When Y3TiO6 [No. 146] is calculated with r2SCAN, the energy of formation is -3.62 eV/atom. When PuZn2 [No. 227] is calculated with TM (remark: doubtful: it includes the strain energy of another functional's geometry), the energy of formation is -0.30 eV/atom. We ran r2SCAN on MnPtRhPd6 [No. 8] (remark: not the ground state) and found that its energy of formation is -0.16 eV/atom. We ran r2SCAN+D3(BJ) on a sheet of WMoSe2Te2 [C2/m] (1 layer) and found that its energy of formation is -0.32 eV/atom. We ran r2SCAN on ThCrS3 [No. 62] (remark: not the ground state; doubtful) and found that its energy of formation is -1.78 eV/atom. We ran MACE-MPA-0 (machine-learned potential) on SrScPd2Al [No. 119] and found that its energy of formation is -0.74 eV/atom. When MgCd3Zn2Te6 [Cm] is calculated with HSE06, the energy of formation is -0.65 eV/atom. We ran PBEsol on Sc3CoZn2 [P4/mmm] and found that its energy of formation is -0.38 eV/atom. When Pd5Te [C2/m] is calculated with HSE06 (remark: doubtful: it includes the strain energy of another functional's geometry), the energy of formation is -0.33 eV/atom. When TaIr5 [No. 65] is calculated with vdW-DF2, the energy of formation is -0.42 eV/atom. When Ag4Cu3 [No. 12] is calculated with r2SCAN+SOC, the energy of formation is 0.08 eV/atom. We ran r2SCAN+rVV10 on InGa5TeSe5 [No. 8] and found that its energy of formation is -0.61 eV/atom. When LaRuFeSi2 [No. 119] is calculated with MACE-MPA-0 (machine-learned potential), the energy of formation is -0.74 eV/atom. When TiNb2SiGe5 [C2] is calculated with r2SCAN+SOC, the energy of formation is -0.38 eV/atom. When CaAlSi [No. 109] is calculated with SevenNet-0 (machine-learned potential), the energy of formation is -0.42 eV/atom. We ran PET-MAD-S 1.6+D3(BJ) (machine-learned potential) on Al4InAs2Sb3 [No. 8] and found that its energy of formation is -0.32 eV/atom.